| compound | space group | case | theory | remark | result |
|---|---|---|---|---|---|
| NbAl | Fd-3m | on the lattice of WAl | DFT-PBEsol | without LO-TO splitting | highest-frequency Γ mode without LO–TO splitting 363 1/cm |
| Nb3Zn | Pm-3m | - | WC | - | atomic volume 16.7 Å³/atom |